First-principles data

GGA-PBE run on Ru3 Si3 V1 Zr2 in Amm2, #38 finished: V/N = 15.3 A^3/atom
CHGNet 0.3.0 (machine-learned potential) run on Nb2 O8 Ti1 V1 in Cm, #8, +1.5% uniaxial strain along [001] finished: V/N = 13.5 A^3/atom
GGA-PBEsol run on La1 Re3 Si2 in P6/mmm, #191, +2% biaxial strain in the (0001) plane finished: V/N = 17.4 A^3/atom
GGA-PBE run on In7PAs3Sb3 in Imm2, -3% biaxial strain in the (001) plane finished: V/N = 31.0 A^3/atom
DFT-LDA run on Ni7 Si4 in P-6m2, #187, -0.5% biaxial strain in the (0001) plane finished: V/N = 10.8 A^3/atom
optB88-vdW run on 3R-MoSSe in R3m, #160, -2% biaxial strain in the (0001) plane finished: V/N = 19.3 A^3/atom
PET-OMAD-S (machine-learned potential) run on Cd1 Zr2 in I4/mmm, #139 finished: V/N = 21.3 A^3/atom
r²SCAN run on ordered Sn0.375Si0.125Ge0.5 in R3, #146, -1% biaxial strain in the (0001) plane finished: V/N = 24.3 A^3/atom